Calculated properties

Task: estimate the DFT-r2SCAN result for RbTaO3 (No. 160).
Answer: density 7.87 g/cm³, energy above competing phases 21 meV/atom and cohesive energy 6.28 eV/atom

Task: estimate the r2SCAN+rVV10 result for Cs2KLuF6 (No. 225).
Answer: density 4.93 g/cm³, energy above competing phases -20 meV/atom and cohesive energy 4.87 eV/atom

Task: estimate the DFT-r2SCAN result for TlVO2(TeO3) (No. 33).
Answer: density 6.18 g/cm³, energy above competing phases -11 meV/atom and cohesive energy 4.63 eV/atom
As measured, it has a density of 6.103 g/cm³ (single crystal, calculated from X-ray cell, X-ray diffraction).

Task: estimate the r2SCAN+rVV10 result for ThNF (P-3m1).
Answer: density 9.21 g/cm³, energy above competing phases 64 meV/atom and cohesive energy 7.13 eV/atom

Q: What does DFT-r2SCAN give for ZnIn2SnN4 (No. 7)?
A: The density is 6.73 g/cm³, the energy above competing phases is 4 meV/atom and the cohesive energy is 3.68 eV/atom.

Q: What does r2SCAN+rVV10 give for InTe (P63/mmc)?
A: The density is 5.65 g/cm³, the energy above competing phases is -41 meV/atom and the cohesive energy is 3.01 eV/atom.
In experiments on InTe (I4/mcm), the density is 6.29 g/cm³ (298 K).

Q: What does DFT-r2SCAN give for Na5PrW4O16 (I41/a)?
A: The density is 5.40 g/cm³ and the energy above competing phases is 0 meV/atom.

Task: estimate the DFT-r2SCAN result for YbZnGa (No. 194).
Answer: density 8.55 g/cm³, energy above competing phases 18 meV/atom, cohesive energy 2.65 eV/atom and states at Fermi level 0.82 per eV per atom

Task: estimate the r2SCAN+rVV10 result for rock-salt TiN (Fm-3m).
Answer: density 5.45 g/cm³, cohesive energy 6.88 eV/atom and states at Fermi level 0.40 per eV per atom
Measurements on it find a density of 5.43 g/cm³ (theoretical density) and a cohesive energy of 6.7 eV per atom (rock-salt).

Q: What does DFT-r2SCAN give for NaAuSe (No. 51)?
A: The density is 6.36 g/cm³, the energy above competing phases is 28 meV/atom and the cohesive energy is 3.05 eV/atom.

Q: What does optB86b-vdW give for matlockite (PbClF) (P4/nmm)?
A: The density is 7.13 g/cm³ and the energy above competing phases is -40 meV/atom.
When it is measured, the density is 7.05 g/cm³ (tetragonal, 298 K).

Task: estimate the r2SCAN+rVV10 result for SrLa2ON2 (P3m1).
Answer: density 6.23 g/cm³, energy above competing phases 24 meV/atom and cohesive energy 5.86 eV/atom

Task: estimate the DFT-r2SCAN result for PtO2 (Fd-3m).
Answer: density 9.02 g/cm³, energy above competing phases 73 meV/atom and cohesive energy 4.34 eV/atom
When PtO2 (P-3m1) is measured, the density is 10.2 g/cm³.

Q: What does DFT-r2SCAN give for ordered Na0.5Li0.5H (No. 166)?
A: The density is 1.21 g/cm³, the energy above competing phases is 44 meV/atom and the cohesive energy is 2.17 eV/atom.

Q: What does DFT-r2SCAN give for ScTcB2 (No. 38)?
A: The density is 6.25 g/cm³, the energy above competing phases is 47 meV/atom, the cohesive energy is 6.37 eV/atom and the states at Fermi level is 0.02 per eV per atom.

Q: What does r2SCAN+rVV10 give for HgIn2NbF6 (No. 147)?
A: The density is 6.09 g/cm³, the cohesive energy is 4.18 eV/atom and the states at Fermi level is 0.191 per eV per atom.